First-principles data

Hf(NEtMe)4 adsorbed on fluorinated rutile SnO2(110), with 4.7 terminal F and 4.7 bridging F per nm², coverage 0.58 per nm², reacted: its Hf on 2 F, rearranged, and in the adsorbate 1 N-N bond formed; RPBE-D3//r2SCAN+rVV10 (remark: not checked against measurements; electrons probably enter the slab's conduction band, so it's sensitive to the cell and method; depends on the slab's thickness; other products may be lower); energy change on reactive adsorption of the gas-phase molecule (negative if exothermic) -3.60 eV
InMe3 adsorbed on α-cristobalite SiO2(101) with 4.9 OCH3 per nm², coverage 0.61 per nm², reacted: split into InC2H6 (on O) and C2H6 (with CH3 from the surface, unbound), 1 In-C bond opened; r2SCAN+rVV10 (remark: not checked against measurements; other products may be lower); energy change on reactive adsorption of the gas-phase molecule (negative if exothermic) -2.39 eV
SiMe3Cl adsorbed on bare β-Si3N4(10-10), coverage 0.76 per nm², reacted: split into SiC3H9 (on N) and Cl (on Si), 1 Si-Cl bond opened; RPBE-D3//r2SCAN+rVV10 (remark: not checked against measurements; other products may be lower); energy change on reactive adsorption of the gas-phase molecule (negative if exothermic) -3.57 eV
SiH2(NEt2)2 adsorbed on hydroxylated β-Ga2O3(010), with 5.8 terminal OH and 5.8 bridging OH per nm², coverage 0.49 per nm², reacted: split into SiC8H21N2 (on O) and H (on Ga), 1 Si-H bond opened; r2SCAN+rVV10 (remark: not checked against measurements; other products may be lower); energy change on reactive adsorption of the gas-phase molecule (negative if exothermic) -1.42 eV
SiMe3Cl adsorbed on fluorinated monoclinic ZrO2(001), with 7.5 bridging F per nm², coverage 0.93 per nm², reacted: split into SiC3H9 (on O) and Cl (on Zr), 1 Si-Cl bond opened; ωB97M-V//r2SCAN+rVV10 (remark: not checked against measurements; other products may be lower); energy change on reactive adsorption of the gas-phase molecule (negative if exothermic) -1.49 eV
SiH2I2 on GaN(0001) with the top Ga atoms 75% OH- and 25% H2O-covered, coverage 0.95 per nm², reacted: split into SiOH3I (with OH from the surface, unbound) and I (on Ga), 1 I-Si bond opened; ωB97M-V//r2SCAN+rVV10 (remark: not checked against measurements; the slab has an unscreened polarization field; the surface is metastable, as it has a lower form; other products may be lower); energy change on reactive adsorption of the gas-phase molecule (negative if exothermic) -1.71 eV
hexafluoroacetylacetone (enol) adsorbed on aminated monoclinic HfO2(001), with 3.8 bridging NH2 and 3.8 bridging OH per nm², coverage 0.95 per nm², reacted: split into C5HO2F6 (on Hf) and H (on O), 1 O-H bond opened; r2SCAN+rVV10 (remark: not checked against measurements; the surface is metastable, as it has a lower form; other products may be lower); energy change on reactive adsorption of the gas-phase molecule (negative if exothermic) -1.52 eV
adsorbed O3 on clean RuO2(110), coverage 0.85 per nm², reacted: split into O2 (on Ru) and O (on Ru), 1 O-O bond opened; r2SCAN+rVV10 (remark: this method missed its lab check; the slab's magnetism is unchecked; the slab's magnetism is probably much exaggerated; other products may be lower); energy change on reactive adsorption of the gas-phase molecule (negative if exothermic) -4.09 eV
MoCl5 adsorbed on the fluorinated wurtzite ZnO(10-10) surface with a surface F density of 11.9 nm⁻², coverage 0.75 per nm², reacted: split into MoCl4 (on O and Zn) and Cl (on Zn), 1 Mo-Cl bond opened; ωB97M-V//r2SCAN+rVV10 (remark: not checked against measurements; the surface is metastable, as it has a lower form; other products may be lower); energy change on reactive adsorption of the gas-phase molecule (negative if exothermic) -2.86 eV
adsorbed NF3 on clean Cu2O(111), coverage 0.81 per nm², reacted: split into NO (with O from the surface, unbound) and 3 × F (on Cu), 3 F-N bonds opened; HSE06-D3//r2SCAN+rVV10 (remark: not checked against measurements; other products may be lower); energy change on reactive adsorption of the gas-phase molecule (negative if exothermic) -2.13 eV